Within PBEsol on HSE06 bands + SOC, Ga2S3 (gallium(III) sulfide) in Imm2 (biaxially strained by +1% in the (001) plane) is found to have an isotropically averaged electron mobility μ_e at 300 K of 218.3 cm² V⁻¹ s⁻¹, an average in-plane electron mobility at 300 K (strain plane) of 214.3 cm² V⁻¹ s⁻¹, an electron mobility perpendicular to the strained plane at 300 K of 226.4 cm² V⁻¹ s⁻¹, a hole mobility μ_h at 300 K (averaged over directions) of 11.64 cm² V⁻¹ s⁻¹, a μ_p (∥ strained plane, avg., 300 K) of 14.21 cm² V⁻¹ s⁻¹ and a component of the hole mobility tensor normal to the strained plane at 300 K of 6.495 cm² V⁻¹ s⁻¹. In experiments on unstrained Ga2S3 (β, hexagonal, P63mc), the electron mobility is 28 cm²/(V s).

Cd3BeSeTe3 in Pmm2 (constrained to the Hg3BeSeTe3 lattice) was studied in PET-OMAD-S (machine-learned potential), where its minimum optical phonon frequency ω_min at the Γ point (imaginary modes negative) equals 36.09 cm^-1.

Within hybrid DFT (HSE06), Rb2MnI4 in I4/mmm (biaxially strained by -2.25% in the (001) plane) is found to have an out-of-plane strain normal to (001) of 1.667 %.

Cs2SrF4 in I4/mmm (P = 4 GPa) was studied in PET-MAD-S 1.6 (machine-learned potential) (remark: without LO-TO splitting), where its top zone-centre optical mode equals 448 cm^-1.

Li2HgSiSe4 in I-42m was studied in r2SCAN+D3(BJ)-ATM, where its average electron effective mass equals 0.19 m₀.

Within hybrid DFT (HSE06), Ba4MgSn in P4/mmm (remark: without LO-TO splitting) is found to have a top zone-centre optical mode of 159 cm^-1.

CaInAuAl in Cmc21 was studied in r2SCAN-L, where its theoretical energy band gap equals 0.00 eV.

ScZrSnC in P63mc was studied in TPSS, where its average DOS within approximately ±0.2 eV of the Fermi level equals 0.272 states/eV per atom.